{"compound": "CrCu₂KCl₈", "space_group": "P-1", "method": "r²SCAN+U+rVV10", "Cl 3p orbital occupancy per atom": 5.5, "occupied Cl 3p band centre relative to the VBM [eV]": -2.02}